| compound | symmetry | case | theory | remark | quadrupole coupling eQVzz/h of ⁹¹Zr [MHz] | field-gradient asymmetry η |
|---|---|---|---|---|---|---|
| monoclinic ZrO2 | P21/c | Ta on Zr's site next to a vacancy of O, charge 0, spin 1/2, on the O site with 4 Zr at a mean 2.21 Å, about C1 symmetry, nucleus: Zr with 7 O at 2.05 to 2.27 Å, 3.42 Å from the atom with the most spin | HSE06 | not checked against measurements | -24.0 | 0.19 |